beta-Si₃N₄ (0001) with 6.0 OH and 6.0 NH groups per nm², reaction O-H* + Ru(EtCp)(dmpd) → O-Ru(dmpd)* + EtCpH (Ru(EtCp)(dmpd) = (2,4-dimethylpentadienyl)(ethylcyclopentadienyl)ruthenium), surface cell area 1.50 nm², p = 10 Pa
functional: transition-state theory on HSE06-D3(BJ)//r2SCAN+rVV10
remark: r2SCAN+rVV10 missed its lab check on sticking probabilities; the slab has a lower form; with estimated vibrations
log10 of the forward rate constant from the adsorbed state (s⁻¹) at 250 °C: -5.6

Langmuir–Hinshelwood step cyclo[CCH(O)CHCHCH](a) + O(a) → cyclo[CCCH(O)CHCH](a) + OH(a) over Ru(101̄5)
functional: rev-vdW-DF2
remark: not checked against measurements
reaction energy relative to isolated adsorbed species, without coadsorbate interactions: 0.25 eV

AlH₃Cl* → AlH₂Cl* + H* on the Al-terminated Al₃Ta(110) surface
functional: harmonic transition-state theory on rev-vdW-DF2
remark: this method missed its lab check on barriers
log10 k_fwd (s⁻¹) at 200 °C: 11.2
log10 k_fwd (s⁻¹) at 300 °C: 11.6
log10 k_fwd (s⁻¹) at 400 °C: 11.9
base-10 logarithm of the per-site reverse rate constant in s⁻¹ at 300 °C and unit coverages: 12.2

reduced-density amorphous InGaZnO₄ (ρ = 5.53 g cm⁻³), O atom (bonded to 2 Ga and 1 Zn; 3.41 Å from the defect) at interstitial H (charge -1; as a hydroxyl; nearest metals Zn at 2.3 Å, In at 2.5 Å, In at 2.6 Å, In at 3.0 Å and Ga at 3.5 Å)
functional: LAK on r2SCAN geometries
remark: such values missed their lab check; a learned potential made the glass; metals trap two of the electrons, and in HSE06 such forms are almost never as stable as charge +1; includes a lasting rearrangement of the glass
¹⁷O C_Q: 4.79 MHz

insertion reaction WOCl₄ + SiCl₂ → WO(SiCl₃)Cl₃ in the gas phase
functional: PW6B95-D3(BJ)//ωB97X-D3(BJ)
remark: the same calculation in ωB97M-V missed its lab check on transition metals' reaction enthalpies
ΔH_rxn at 298 K: -161.1 kJ/mol

gaseous isopropoxodimethylindium (InMe2(OiPr)), O atom (bonded to C and In), isolated-molecule calculation
functional: HSE06 ΔSCF on r2SCAN+rVV10 geometries
remark: its lab check passed, but lacked some of these elements
vacuum-referenced O 1s core-level binding energy calibrated against one experimental peak: 535.70 eV
O 1s chemical shift referenced to the oxygen atom bonded to 2 H in the free H₂O molecule: -4.20 eV

amorphous oxide of In and Zn in the atomic ratio 1:2, O atom (bonded to 3 Zn; 3.44 Å from the defect) at an O vacancy (charge +2; the missing O was bonded to 3 In and 1 Zn; nearest metals In at 2.3 Å, Zn at 2.5 Å, In at 2.7 Å, In at 3.2 Å and In at 3.3 Å)
functional: DFT (r2SCAN)
remark: not checked against measurements; a learned potential made the glass; without the cell's charged background, about 0.2 eV higher per unit of positive charge; with the core hole its sign may differ
O 1s BE shift (initial state only) vs. mean O BE of the defect-free film: -0.46 eV
initial-state contribution to the O 1s binding energy shift, referenced to the same atom with no defect present: 0.13 eV

dissociation of adsorbed CH₃C(C)CH₃ into adsorbed CH₃C(C)CH₂ and H on the Al/Ni-terminated NiAl(110) surface
functional: rev-vdW-DF2
remark: this method missed its lab check; the surface itself rearranges
barrier height from the adsorbed reactant to the transition state: 1.14 eV

amorphous oxide of In and Ga in the atomic ratio 3:1, In atom (bonded to 5 O; to 7 O without the defect; 3.68 Å from the defect) at interstitial H (charge -1; as H on metal; nearest metals Ga at 1.5 Å, In at 2.3 Å, In at 2.5 Å, In at 3.3 Å and Ga at 3.4 Å)
functional: LAK on r2SCAN geometries
remark: such values missed their lab check, which had only other elements; a learned potential made the glass; usually not the lowest form at this charge; includes a lasting rearrangement of the glass
¹¹⁵In NQCC (C_Q): -261 MHz

freestanding (100)-oriented tetragonal HfO₂ (P42/nmc) thin film with a thickness of 8 cation layers, indexed with a = 3.6 Å, b = 3.6 Å, c = 5.2 Å, 3 × (O → 2 F) per 37 Å² surface cell on each side
functional: r2SCAN on r2SCAN+rVV10 geometries
remark: not checked against measurements
relative energy of the parent bulk polymorph, referenced to bulk monoclinic P21/c: 147.5 meV per cation

first-layer C_Si antisite with one dangling bond and three C nearest neighbors close to the SiO₂ interface on the polar surfaces of 4H-SiC (model 4), 0.9 Å into the 4H-SiC from interface 1, the Si face, (0001), of 4H-SiC against SiO2, total charge 0, reaction: C• + H2 → C-H + H
functional: HISS
remark: one path at one site in one model; the same calculation in HSE06 missed its lab check
relative energy of the initial state (zero: separated neutral dangling bond and H₂ gas molecule): 0.16 eV
transition-state energy relative to the isolated neutral dangling bond and gas-phase H₂: 0.78 eV
relative energy of the final state (zero: separated neutral dangling bond and H₂ gas molecule): 0.50 eV
reaction energy referenced to isolated reactants, with the products fully separated: 0.39 eV

clean (110) facet of W, tetrakis(dimethylamido)zirconium adsorbed on a full inhibitor layer of butanethiol (bound by BuSH → C4H9* + S* + ½ H2; 2.7 per nm²), 1.48 nm² surface unit cell
functional: optB88-vdW//r2SCAN+rVV10
remark: not checked against measurements
E_ads of the molecule (negative = bound): -0.97 eV